Simulation summary

## Al6Cu2FeRu3 [I4mm]
PBEsol results
isotropic aggregate VP: 6.681 km/s
vt (polycrystal): 3.797 km/s
Debye temperature from elastic constants: 536.5 K

## AgCu2Gd3O6 [C2/m]
r2SCAN results
isotropic aggregate VP: 4.859 km/s
vt (polycrystal): 2.133 km/s
Debye temperature from elastic constants: 282.1 K

## FeInIrZr [F-43m]
PET-OMat-S (machine-learned potential) results
isotropic aggregate VP: 4.662 km/s
vt (polycrystal): 2.493 km/s
Debye temperature from elastic constants: 324.9 K

## Ir2Nb [Cmcm]
PBEsol results
isotropic aggregate VP: 5.395 km/s
vt (polycrystal): 2.985 km/s
Debye temperature from elastic constants: 400.8 K

## HfMn2Nb [P4/mmm]
PBEsol results
isotropic aggregate VP: 5.365 km/s
vt (polycrystal): 2.751 km/s
Debye temperature from elastic constants: 376.4 K

## Au6SbSn [Fm-3m]
PET-OMat-S (machine-learned potential) results
isotropic aggregate VP: 2.627 km/s
vt (polycrystal): 0.635 km/s
Debye temperature from elastic constants: 79.71 K

## SnGe2N4 [Imma]
PBEsol results
isotropic aggregate VP: 7.536 km/s
vt (polycrystal): 4.486 km/s
Debye temperature from elastic constants: 664.0 K

## AlIn2LuS4Se2 [P1]
PBEsol results
isotropic aggregate VP: 4.647 km/s
vt (polycrystal): 2.353 km/s
Debye temperature from elastic constants: 280.2 K

## TiMoN [Pmn21]
PBEsol results
isotropic aggregate VP: 7.909 km/s
vt (polycrystal): 4.434 km/s
Debye temperature from elastic constants: 645.8 K

## Be3CdSe2Te2 [Fmm2]
PBEsol results
isotropic aggregate VP: 4.490 km/s
vt (polycrystal): 2.511 km/s
Debye temperature from elastic constants: 297.4 K

## Ag3Ge [Pm-3m]
PET-OMAD-S (machine-learned potential) results
isotropic aggregate VP: 3.618 km/s
vt (polycrystal): 1.486 km/s
Debye temperature from elastic constants: 195.3 K

## AlGa3In2NP5 [Cm]
PBEsol results
isotropic aggregate VP: 5.731 km/s
vt (polycrystal): 3.187 km/s
Debye temperature from elastic constants: 388.7 K

## O8Sr6Zr [Fm-3m]
PET-OMAD-S (machine-learned potential) results
isotropic aggregate VP: 5.832 km/s
vt (polycrystal): 3.371 km/s
Debye temperature from elastic constants: 432.9 K

## BiCuZn [F-43m]
PET-OMat-S (machine-learned potential) results
isotropic aggregate VP: 2.783 km/s
vt (polycrystal): 1.132 km/s
Debye temperature from elastic constants: 138.5 K

## BaMg [Pm-3m]
PET-OMAD-S (machine-learned potential) results
isotropic aggregate VP: 2.942 km/s
vt (polycrystal): 1.701 km/s
Debye temperature from elastic constants: 165.5 K

## La2OTeS [Ima2]
PBEsol results
isotropic aggregate VP: 4.003 km/s
vt (polycrystal): 1.828 km/s
Debye temperature from elastic constants: 211.0 K

## Ba5S2Se4Sr [C2/m]
PBEsol results
isotropic aggregate VP: 3.957 km/s
vt (polycrystal): 2.256 km/s
Debye temperature from elastic constants: 232.4 K

## Ni3PdZn8 [Pm-3m]
MACE-MPA-0 (machine-learned potential) results
isotropic aggregate VP: 3.784 km/s
vt (polycrystal): 1.349 km/s
Debye temperature from elastic constants: 180.8 K

## IrMgNbZn [F-43m]
PBEsol results
isotropic aggregate VP: 4.965 km/s
vt (polycrystal): 2.438 km/s
Debye temperature from elastic constants: 327.6 K

## AsLa2N2Ni4P [Amm2]
PBEsol results
isotropic aggregate VP: 5.980 km/s
vt (polycrystal): 3.338 km/s
Debye temperature from elastic constants: 461.5 K

## Ba2Ag3In [Cm]
PBEsol results
isotropic aggregate VP: 2.878 km/s
vt (polycrystal): 1.419 km/s
Debye temperature from elastic constants: 157.0 K

## As2BaMg2Sb2Sr3 [Cm]
PBEsol results
isotropic aggregate VP: 3.916 km/s
vt (polycrystal): 2.249 km/s
Debye temperature from elastic constants: 235.3 K

## Al3BP3Sb [Amm2]
HSE06 results
isotropic aggregate VP: 7.227 km/s
vt (polycrystal): 4.215 km/s
Debye temperature from elastic constants: 513.1 K

## AsPtSc [F-43m]
PBEsol results
isotropic aggregate VP: 4.610 km/s
vt (polycrystal): 2.299 km/s
Debye temperature from elastic constants: 288.4 K

## Br2IInSn [C2/m]
PBEsol results
isotropic aggregate VP: 2.004 km/s
vt (polycrystal): 1.069 km/s
Debye temperature from elastic constants: 107.2 K

## HgMg2Sn [Fm-3m]
LDA results
isotropic aggregate VP: 3.344 km/s
vt (polycrystal): 1.653 km/s
Debye temperature from elastic constants: 199.7 K

## NbRhSi [F-43m]
PET-OMAD-S (machine-learned potential) results
isotropic aggregate VP: 6.298 km/s
vt (polycrystal): 3.353 km/s
Debye temperature from elastic constants: 437.1 K

## Pt4Sb4Sc3Y [P-43m]
PBEsol results
isotropic aggregate VP: 4.556 km/s
vt (polycrystal): 2.463 km/s
Debye temperature from elastic constants: 294.2 K

## Cd4Mg2SSe3Te2 [P1]
PBEsol results
isotropic aggregate VP: 3.698 km/s
vt (polycrystal): 1.729 km/s
Debye temperature from elastic constants: 188.9 K

## Ag7Al [Fm-3m]
GFN1-xTB (tight binding) results
isotropic aggregate VP: 3.867 km/s
vt (polycrystal): 1.509 km/s
Debye temperature from elastic constants: 192.7 K

## AuGeLaZn2 [Imm2]
PBEsol results
isotropic aggregate VP: 4.056 km/s
vt (polycrystal): 2.138 km/s
Debye temperature from elastic constants: 265.0 K

## CdO6Sr2Te [Fm-3m]
MACE-MPA-0 (machine-learned potential) results
isotropic aggregate VP: 5.199 km/s
vt (polycrystal): 2.527 km/s
Debye temperature from elastic constants: 346.6 K